DFT results

| compound | symmetry | method | remark | mixing energy relative to Ca3MgO4 and Ca3MgS4 in the Cmmm structure [meV/atom] |
|---|---|---|---|---|
| Ca3MgSO3 | Amm2 | PBEsol | doubtful: the cell and its end members may not have kept one structure | 128.0 |